Relaxed structures from a DFT study of the gas-phase protolysis GeCl(OCH3)3 + CH3OH → Ge(OCH3)4 + HCl

They can include metastable forms and fragments. Learned potentials proposed many of the starting structures.

A free molecule (4 C, 1 Ge, 12 H and 4 O atoms, singlet), relaxed in ωB97X-D3(BJ):
21
pbc="F F F"
C -1.533 -2.202 -0.518
H -2.238 -2.902 -0.044
H -2.028 -1.727 -1.38
H -0.662 -2.775 -0.883
O -1.153 -1.24 0.46
Ge 0 -0.001 0
O 1.613 -0.62 -0.297
C 2.357 -1.121 0.809
H 1.84 -1.966 1.296
H 2.537 -0.337 1.563
H 3.326 -1.477 0.428
O 0.11 1.135 1.331
C -1.098 1.668 1.863
H -1.672 2.217 1.096
H -0.831 2.37 2.667
H -1.74 0.874 2.281
O -0.57 0.719 -1.493
C 0.274 1.656 -2.154
H 0.493 2.528 -1.513
H -0.254 2.008 -3.054
H 1.228 1.195 -2.458
